- gas-phase reaction MoO2Br2 + B(OH)(OSiH3)2 → MoO(OB(OSiH3)2)(OH)Br2, second reactant: a molecular model of boron's hydroxyl; surface modeled: silica: ωB97M-V//ωB97X-D3(BJ) (remark: not checked against measurements) reaction enthalpy at 298 K 0.7 kJ/mol, Gibbs energy of reaction at 100 °C and 1 bar 72.2 kJ/mol, Gibbs energy of reaction at 200 °C and 1 bar 92.1 kJ/mol, Gibbs energy of reaction at 300 °C and 1 bar 111.7 kJ/mol, Gibbs energy of reaction at 400 °C and 1 bar 131.3 kJ/mol